Calculated properties

pristine Ru(0001) slab, band of the Hf-Cl stretch of Cl bonded to Hf and Ru (2 modes per cell) at the reacting site after the step HfCl4 → HfCl3* + Cl*, 1.0 nm² cell; DFT (PBEsol) (remark: such values missed their lab check in r2SCAN+rVV10; the product may have lower forms); intensity-weighted ⟨ν̃_harm⟩: 309 cm-1
t-ZrO<sub>2</sub>:Zn (P42/nmc) with 6.25% Zn on the cation sublattice and 3.12% charge-compensating V_O on the O sublattice, stress-free, one quasi-random Zr30Zn2O62 cell; HSE06 on r2SCAN+rVV10 geometries (remark: not checked against measurements); calculated energy band gap (counting any defect levels): 5.53 eV
the midpoint of the slip by 1/3[1-100] on (0001) in a random hcp Ru0.833Ta0.167 alloy, without segregation; RPBE on r2SCAN geometries (remark: not checked against measurements); γ-surface energy: 585 mJ/m²
gas-phase dissociative electron attachment e⁻ + SnMe2(OH) → SnMe2⁻ + OH; CCSD(T)//ωB97X-D3(BJ) (remark: not checked against measurements); reaction threshold energy from thermochemistry at 0 K: 2.07 eV
gas-phase ion-pair formation e⁻ + TeHPh → TeH⁻ + Ph⁺ + e⁻; CCSD(T)//ωB97X-D3(BJ) (remark: not checked against measurements); reaction threshold energy from thermochemistry at 0 K: 8.91 eV
wurtzite Al<sub>0.75</sub>Sc<sub>0.25</sub>N doped with 8.33% Lu on the cation sites, stress-free, one quasi-random Al32Sc12Lu4N48 cell; r2SCAN+rVV10; effective number of nearest neighbors of Al: 4.0; d<sub>mean</sub>(Al), bond length: 1.908 Å; effective number of nearest neighbors of Lu: 4.0; d<sub>mean</sub>(Lu), bond length: 2.150 Å; effective number of nearest neighbors of Sc: 4.0; d<sub>mean</sub>(Sc), bond length: 2.083 Å
short-circuited Al(111)/wurtzite Al<sub>0.67</sub>Sc<sub>0.33</sub>N(0001)/Al(111) capacitor, 8 cation planes thick, ordered alloy with zigzag chains of the rarer cation, fcc Al strained to fit the film, abrupt single-domain model, with 1 N removed and 1 O added for each outermost cation at its top interface, at the bottom electrode; LDA on r2SCAN+rVV10 geometries (remark: the same calculation in r2SCAN+rVV10 missed its lab check; an electrode reconstructed; carriers spilled into the film in r2SCAN+rVV10, so barriers and fields reflect a pinned band edge, not the interface; includes any change in the interface's bonding); Φ<sub>n</sub>(P away from electrode) − Φ<sub>n</sub>(P toward electrode): -0.32 eV
gas-phase dissociative ionization e⁻ + MoCl(OMe) → Mo(OMe)⁺ + Cl + 2 e⁻; CCSD(T)//ωB97X-D3(BJ) (remark: not checked against measurements); reaction threshold energy from thermochemistry at 0 K: 11.42 eV
non-crystalline InGaZnO<sub>4</sub> formed by cooling at 3 kelvin per picosecond, O atom (bonded to 2 Ga and 1 Zn; 2.83 Å from the defect) at an O vacancy holding one H (charge -1; as H on metal; the missing O was bonded to 1 Ga and 3 Zn; nearest metals Zn at 2.0 Å, Ga at 2.0 Å, In at 2.1 Å, Zn at 2.8 Å and Ga at 2.9 Å); r2SCAN meta-GGA (remark: not checked against measurements; a learned potential made the glass; metals trap two of the electrons, and in HSE06 such forms are almost never as stable as charge +1; without the cell's charged background, about 0.2 eV higher per unit of positive charge; with the core hole its sign may differ); O 1s BE shift (initial state only) vs. mean O BE of the defect-free film: 0.24 eV; initial-state ΔBE(O 1s) vs. the same atom without the defect: 0.20 eV
Ti(NH)Cl<sub>3</sub>* dissociation to Ti(NH)Cl<sub>2</sub>* + Cl* on the TiN(100) surface exposing both N and Ti; rev-vdW-DF2; Ti-Cl bond length in the transition state (breaking bond): 3.85 Å; modulus of the imaginary harmonic frequency of the transition structure on a rigid slab: 52 cm-1; Q<sub>ads</sub>^TS (Bader, net): -1.15 e; ΔZPE‡ (forward): -0.02 eV
aqueous silicon nitride etch step in which water breaks the Si-N bond of the model cluster Si(NH<sub>2</sub>)<sub>2</sub>F-NHSiH<sub>3</sub> with the help of F⁻, 3 further explicit waters, etchant at 1 mol/L, associative path; ωB97M-V/C-PCM//B3LYP-D4 (remark: this method missed its lab check; probably overstates the barrier, as another protonated group would leave first; ωB97M-V's Si-N barriers are far below those from measured etch rates); ΔG‡(25 °C, largest rise from reactants or any earlier minimum): 73.3 kJ/mol; log10 of the Eyring rate constant per bond (s⁻¹) at 25 °C and 1 M etchant: -0.1
dissociative ionization of gaseous HfCl by electron impact to form Hf⁺ + Cl + 2 e⁻; PBE0-D3(BJ)//ωB97X-D3(BJ) (remark: not checked against measurements; includes a large, rough spin-orbit shift; an atom's spin-orbit lowering may be too small); reaction threshold energy from thermochemistry at 0 K: 11.62 eV
TiN(001)/monoclinic ZrO<sub>2</sub>(010)/TiN(001) capacitor with excess oxygen (5.5 atoms/nm²), N atom (bonded to 1 N at 1.37 Å and 3 Ti at 2.06 to 2.08 Å; bonded to the added N; in the electrode's outer plane) at interstitial N (0.7 Å outside the electrode's outer plane) in a stack; r2SCAN ΔSCF (remark: atoms' shifts narrowly missed their lab check; one small model of the interface; includes a wider rearrangement of the stack); N 1s XPS peak position in binding energy (E<sub>F</sub> = 0, calibrated to one measured peak): 397.37 eV; N 1s BE shift vs. the mean BE inside the defect-free electrode: 0.19 eV
hydrolysis of the Ga–P bond in the GaP cluster model Ga(OH)<sub>2</sub>(H<sub>2</sub>O)-PH<sub>2</sub> by H2O in aqueous solution, 1 further explicit water, in pure water, hydrolysis; LC-ωPBE-D3(BJ)/SMD//B3LYP-D4 (remark: this method missed its lab check; the metal has fewer neighbors than in many solids, so may react far more easily than its film; the metal may hold too few waters; ωB97M-V's barriers on metals are below measured ones); ΔG‡(25 °C, largest rise from reactants or any earlier minimum): 60.7 kJ/mol; base-10 logarithm of the per-bond Eyring rate (s⁻¹) in neat water at 25 °C: 2.2
*CH<sub>2</sub>OH → *HCHO + *H over Ir(111); harmonic transition-state theory on rev-vdW-DF2 (remark: this method missed its lab check on barriers); log₁₀ of the forward rate constant k<sub>f</sub> (s⁻¹) at 200 °C: 7.2; log₁₀ of the forward rate constant k<sub>f</sub> (s⁻¹) at 300 °C: 8.1; log₁₀ of the forward rate constant k<sub>f</sub> (s⁻¹) at 400 °C: 8.8; log10(k<sub>rev</sub>/s⁻¹) at 300 °C, per site at unit coverages: 7.3
hydroxylated α-Al<sub>2</sub>O<sub>3</sub>(0001) surface with 15.3 bridging OH groups per nm², Ti atom (bonded to 4 Cl, and to 3 O of the surface) of intact adsorbed TiCl4, coverage 0.73 per nm²; HSE06 ΔSCF on r2SCAN+rVV10 geometries (remark: its lab check passed, but had no case like this; its calibration, in a metal, may not carry over; less sure, as electrons probably drifted into a level that the hole pulls down; less sure for a transition metal in a compound); Ti 2p3/2 XPS peak position on a binding-energy scale zeroed at the adsorbate-free surface's vacuum level and calibrated with one measured line: 462.19 eV
regular In-O bond near the a-Al<sub>2</sub>O<sub>3</sub>/a-In<sub>3</sub>GaZn<sub>2</sub>O<sub>8</sub> interface, 1.7 Å into the amorphous In3GaZn2O8 from interface 1, total charge 0, reaction: In-O + H2 → In-H + H-O; r2SCAN+rVV10 + transition-state theory with a kT/h prefactor (remark: one path at one site in one model; may include a change elsewhere in the stack; not checked against measurements); lg(k<sub>f</sub>/s⁻¹), ZPE-corrected, at 125 °C: 6.8; lg(k<sub>f</sub>/s⁻¹), ZPE-corrected, at 400 °C: 9.5
a shorted capacitor of polar (Pca21) Hf0.5Zr0.5O2 (001) between Ru(0001) electrodes, 8 cation planes thick, ordered alloy, hcp Ru strained to fit the film, abrupt single-domain model, polarization counted from cubic fluorite, polarized from bottom to top, with one O vacancy in the outermost layer at the bottom interface, one per 79 Å², neutral cell; LDA on r2SCAN+rVV10 geometries (remark: not checked against measurements; the electrode is strained by up to 5.9%); vacancy formation energy E<sub>f</sub> (O<sub>2</sub> reference at 0 K, no correction): 3.72 eV
clean (111) surface of copper, reaction Hhfac → hfac* + H* (by O-H scission; Hhfac = hexafluoroacetylacetone (enol)), 0.88 nm² cell, gas at 10 Pa; transition-state theory on rev-vdW-DF2//r2SCAN+rVV10 (remark: this method missed its lab check on sticking probabilities); Arrhenius parameter E<sub>a</sub> for the rate constant from the adsorbed state at 250 °C: 0.39 eV; log10 k<sub>fwd</sub> (k<sub>fwd</sub> in s⁻¹, adsorbed reactant) at 250 °C: 10.4; decadic logarithm of the reverse reaction rate constant, k in s⁻¹, at 250 °C: 5.3; base-10 logarithm of the reactive sticking coefficient, 250 °C: -7.1
3-layer stack of BN in Ab Ca Ac stacking, sites lettered from the bottom, anions in capitals; rev-vdW-DF2 (remark: not checked against measurements); vertical distance between the adjacent surface atomic planes of layers 1 and 2, counted from the bottom: 3.270 Å; vertical distance between the adjacent surface atomic planes of layers 2 and 3, counted from the bottom: 3.286 Å
H solute at the Σ7(321)[-111] STGB of fcc Rh, one solute atom per 0.81 nm²; r2SCAN meta-GGA (remark: only its sign was checked against measurements; the host has moments that may be an artifact); change in Griffith work of interfacial separation per solute atom (Rice-Wang, negative if embrittling), solute at the energetically preferred site on either fracture surface: -0.65 eV; change in the Griffith work of interfacial separation due to the solute (most stable site on either fracture surface): -0.13 J m-2
MnP-type platinum monogermanide, r2SCAN structure, axes b < a < c; LAK; ballistic conductance per unit area across the (111) plane: 0.425 ×10¹⁵ S/m²
surface reaction CH<sub>3</sub>NH* → CH<sub>2</sub>NH* + H* on the Si-terminated PtSi(011) surface (axes b < a < c); r2SCAN+rVV10//rev-vdW-DF2 (remark: not checked against measurements); reaction energy with each species adsorbed separately: -0.07 eV
non-crystalline In-Zn oxide of metal composition In:Zn = 1:2, O atom (bonded to 2 In and 2 Zn at 2.01 to 2.23 Å), defect-free, quenched sample 2; r2SCAN with semicore states (remark: such values missed their lab check; a learned potential made the glass); ¹⁷O quadrupolar coupling constant C_Q: 6.32 MHz